According to PET-OMat-S (machine-learned potential), the La-Cu-Sn compound LaCu4Sn2 (space group I4/mcm) (remark: without LO-TO splitting) has a highest zone-center phonon of 228 cm-1.
According to r²SCAN+rVV10, MnC18N5H16O4 (space group P-1) (+3% uniaxial strain along [001]) (remark: without LO-TO splitting) has a highest zone-center phonon of 3192 cm-1.
According to MACE-MPA-0 (machine-learned potential), the cesium strontium phosphide CsSrP (space group P4/nmm) (remark: without LO-TO splitting) has a highest zone-center phonon of 203 cm-1.
At the SevenNet-l3i5 (machine-learned potential) level, the lead tin titanium oxide Pb2SnTiO6 (space group P4mm) (remark: without LO-TO splitting) shows a highest zone-center phonon of 704 cm-1.
According to PET-OMAD-S (machine-learned potential), the tantalum gallium boride Ta4GaB (space group P4/mcc) (remark: without LO-TO splitting) has a highest zone-center phonon of 573 cm-1.
According to HSE06, the Mn-Al-Pb compound MnAl6Pb2 (space group P-62m) (remark: doubtful; without LO-TO splitting) has a highest zone-center phonon of 314 cm-1.
According to vdW-DF2, the yttrium nickel boride YNi3B2 (space group P6/mmm) (remark: without LO-TO splitting) has a highest zone-center phonon of 485 cm-1.
According to LDA, Fe3Al2Ge (space group P-3m1) (remark: without LO-TO splitting) has a highest zone-center phonon of 392 cm-1.
According to MACE-MPA-0 (machine-learned potential), the silver cadmium bismuth oxide Ag3Cd2BiO6 (space group C2/m) (remark: without LO-TO splitting) has a highest zone-center phonon of 521 cm-1.
According to PET-OMat-S (machine-learned potential), Al5NAs2P2 (space group R3m) (remark: without LO-TO splitting) has a highest zone-center phonon of 678 cm-1.
According to PET-OMat-S (machine-learned potential), TaF3Cl (space group Pm-3m) (remark: without LO-TO splitting) has a highest zone-center phonon of 372 cm-1.
At the MACE-MPA-0+D3(BJ) (machine-learned potential) level, P8Se11O (space group P1) (remark: without LO-TO splitting) shows a highest zone-center phonon of 559 cm-1.
According to PBEsol, Fe2BC3 (space group Fmm2) (remark: without LO-TO splitting) has a highest zone-center phonon of 1253 cm-1.
According to PBEsol, AgIrCu2Al2 (space group Fmm2) (remark: without LO-TO splitting) has a highest zone-center phonon of 384 cm-1.
According to MACE-MPA-0 (machine-learned potential), the lanthanum palladium oxide La3Pd2O7 (space group I4/mmm) (remark: without LO-TO splitting) has a highest zone-center phonon of 617 cm-1.
According to PET-OMat-S+D3(BJ) (machine-learned potential), P2TeSeS (space group C2/m) (remark: without LO-TO splitting) has a highest zone-center phonon of 420 cm-1.